First-principles data

compound & system & theory & remark & infrared intensity I_⊥ (per cell, field perpendicular to the surface plane) [km/mol] \\
\hline
β-Si3N4(0001) with 6.0 NH2 and 6.0 NH per nm² & band of the antisymmetric N-H stretch of NH2 bonded to Hf (one mode per cell) at the reacting site after the step N-HfCl3* + NH3 → N-HfCl2(NH2)* + HCl (earlier: HfCl4 binds at N-H and loses Cl as HCl), 1.5 nm² cell & DFT-PBEsol & not checked against measurements; the product may have lower forms & 0.2 \\